Computed values

| compound | system | theory | shortest Ru–P bond length, q = +1 [Å] | Δr(Ru) from the lattice site, q = +1 [Å] | shortest Ru–P bond length, q = 0 [Å] | Δr(Ru) from the lattice site, q = 0 [Å] | shortest Ru–P bond length, q = -1 [Å] | Δr(Ru) from the lattice site, q = -1 [Å] |
|---|---|---|---|---|---|---|---|---|
| zinc-blende aluminum phosphide | Ru-for-Al substitution | DD-RSH-CAM | 2.27 | 0.05 | 2.29 | 0.07 | 2.30 | 0.02 |